## Ca3Au2Sb (P-3m1)
DFT-r2SCAN results
permittivity at 633 nm (ε1): -2.6
permittivity at 633 nm (ε2): 17

## TaCrP (P4/nmm)
DFT-r2SCAN results
permittivity at 633 nm (ε1): 8.2
permittivity at 633 nm (ε2): 27

## ScPtGe (P-62m)
DFT-r2SCAN results
permittivity at 633 nm (ε1): 9.4
permittivity at 633 nm (ε2): 16

## Sc2Ni3RhSi4 (P-4m2)
DFT-r2SCAN results
permittivity at 633 nm (ε1): 1.1
permittivity at 633 nm (ε2): 15

## AuSb2As2 (C2/m)
r2SCAN+rVV10 results
permittivity at 633 nm (ε1): -19
permittivity at 633 nm (ε2): 33

## MnIr3 (Pm-3m)
DFT-r2SCAN results
permittivity at 633 nm (ε1): -12
permittivity at 633 nm (ε2): 32

## Hf2MoB6 (P6/mmm)
DFT-r2SCAN results
permittivity at 633 nm (ε1): -2.4
permittivity at 633 nm (ε2): 14

## Zr2TiInO (P4/mmm)
DFT-r2SCAN results
permittivity at 633 nm (ε1): -0.03
permittivity at 633 nm (ε2): 26

## IrPd2Zn8 (Immm)
DFT-r2SCAN results
permittivity at 633 nm (ε1): -3.8
permittivity at 633 nm (ε2): 18

## La4YMg (P4/mmm)
DFT-r2SCAN results
permittivity at 633 nm (ε1): -8.9
permittivity at 633 nm (ε2): 21

## CaCd2 (Imma)
DFT-r2SCAN results
permittivity at 633 nm (ε1): -12
permittivity at 633 nm (ε2): 13

## BaZnIn2Sn (Imm2)
DFT-r2SCAN results
permittivity at 633 nm (ε1): -1.6
permittivity at 633 nm (ε2): 23

## Sc3PtZn3Si2 (P-62m)
DFT-r2SCAN results
permittivity at 633 nm (ε1): 5.6
permittivity at 633 nm (ε2): 21

## ScZr3Ru4 (R-3m)
DFT-r2SCAN results
permittivity at 633 nm (ε1): 2.8
permittivity at 633 nm (ε2): 23

## Ba5MgAg4 (P4/mmm)
DFT-r2SCAN results
permittivity at 633 nm (ε1): 3.8
permittivity at 633 nm (ε2): 6.1

## Zr4IrCu (Cmmm)
DFT-r2SCAN results
permittivity at 633 nm (ε1): -2.6
permittivity at 633 nm (ε2): 27

## Y6Mg23S (Fm-3m)
DFT-r2SCAN results
permittivity at 633 nm (ε1): -12
permittivity at 633 nm (ε2): 21

## Ba2GeSi (P2_1/m)
DFT-r2SCAN results
permittivity at 633 nm (ε1): 8.5
permittivity at 633 nm (ε2): 11

## Ca3Rh2Pd2As4 (P-3m1)
DFT-r2SCAN results
permittivity at 633 nm (ε1): 0.11
permittivity at 633 nm (ε2): 11

## Sr2Mg (P4/mmm)
DFT-r2SCAN results
permittivity at 633 nm (ε1): -5.8
permittivity at 633 nm (ε2): 4.3

## TaCrPt6 (P4/mmm)
DFT-r2SCAN results
permittivity at 633 nm (ε1): 3.7
permittivity at 633 nm (ε2): 32

## YbCo6Ge6 (P6/mmm)
DFT-r2SCAN results
permittivity at 633 nm (ε1): 4.1
permittivity at 633 nm (ε2): 17

## MgFe2Rh3 (P4/mmm)
DFT-r2SCAN results
permittivity at 633 nm (ε1): 6.9
permittivity at 633 nm (ε2): 34

## ZrAgZn17 (R3m)
DFT-r2SCAN results
permittivity at 633 nm (ε1): -2.1
permittivity at 633 nm (ε2): 35